{"compound": "orthorhombic Ag2TlVO4", "space_group": "Pmn21, No. 31", "method": "PBE+U", "unit-cell edge length a [Å]": 8.002, "unit cell dimension b [Å]": 5.738, "c [Å]": 5.777}
{"compound": "trigonal SnGeSSe3", "space_group": "P3m1, No. 156", "system": "biaxially strained by -2.4% in the (0001) plane", "method": "PET-OMat-S+D3(BJ) (machine-learned potential)", "average volume per atom [Å^3/atom]": 22.9}